Computed values

Task: estimate the r2SCAN with the gap of HSE06, with independent particles result for Ir3MgSb3V2 (Imm2, orthorhombic).
Answer: k_film(365 nm) 2.78 and film refractive index at 365 nm 3.90

Task: estimate the r2SCAN, with independent particles result for HfIrRuSc (F-43m, cubic).
Answer: k_film(365 nm) 1.97 and film refractive index at 365 nm 3.40

Task: estimate the r2SCAN, with independent particles result for MgRu2V (Fm-3m, cubic).
Answer: k_film(365 nm) 4.11 and film refractive index at 365 nm 2.20

Task: estimate the r2SCAN, with independent particles result for TaWN (P4/nmm).
Answer: k_film(365 nm) 2.10 and film refractive index at 365 nm 3.08

Q: What does r2SCAN, with independent particles give for As2Ge5HgSi2 (I-4m2, tetragonal)?
A: The k_film(365 nm) is 2.08 and the film refractive index at 365 nm is 4.10.

Task: estimate the r2SCAN, with independent particles result for InGa3BiSb3 (R3m).
Answer: k_film(365 nm) 2.58 and film refractive index at 365 nm 3.95

Task: estimate the r2SCAN with the gap of HSE06, with independent particles result for CaAg2O4 (I41/a).
Answer: k_film(365 nm) 0.62 and film refractive index at 365 nm 3.77

Task: estimate the r2SCAN with the gap of HSE06, with independent particles result for Bi2Hf4Ir3Pt2ScSn2Te (Imm2, orthorhombic).
Answer: k_film(365 nm) 2.51 and film refractive index at 365 nm 4.05

Q: What does r2SCAN with the gap of HSE06, with independent particles give for half-Heusler AsCoHf?
A: The k_film(365 nm) is 2.30 and the film refractive index at 365 nm is 4.31.

Q: What does r2SCAN with the gap of HSE06, with independent particles give for LaPb2SSe4SnTl (P6_3mc, hexagonal)?
A: The k_film(365 nm) is 2.82 and the film refractive index at 365 nm is 3.85.

Q: What does r2SCAN with the gap of HSE06, with independent particles give for AsGaGe2 (R3m, rhombohedral)?
A: The k_film(365 nm) is 1.62 and the film refractive index at 365 nm is 3.91.

Task: estimate the r2SCAN, with independent particles result for InSbSn3 (Imm2, orthorhombic).
Answer: k_film(365 nm) 2.97 and film refractive index at 365 nm 3.68

Task: estimate the r2SCAN, with independent particles result for MgAgAs (F-43m).
Answer: k_film(365 nm) 2.73 and film refractive index at 365 nm 3.99

Task: estimate the r2SCAN with the gap of HSE06, with independent particles result for HfIrPtSb2Sc (R3m, rhombohedral).
Answer: k_film(365 nm) 2.58 and film refractive index at 365 nm 3.95

Q: What does r2SCAN, with independent particles give for AlSc4SiTc2 (P4/mmm, tetragonal)?
A: The k_film(365 nm) is 3.03 and the film refractive index at 365 nm is 3.08.

Q: What does r2SCAN+rVV10, with independent particles give for Li4CuAgSb2 (P2/m)?
A: The k_film(365 nm) is 2.09 and the film refractive index at 365 nm is 3.10.